First-principles data

| formula | symmetry | theory | B0 [GPa] |
|---|---|---|---|
| monoclinic Y4BBr5 | C2/m, no. 12 | r²SCAN | 31 |
| monoclinic In2Cu2Se3S | C2, no. 5 | r²SCAN+rVV10 | 67 |
| hexagonal Zr2GeTe | P6_3/mmc, no. 194 | PBEsol | 109 |
| cubic ordered InAs0.75P0.25 | P-43m, no. 215 | r²SCAN+rVV10 | 63 |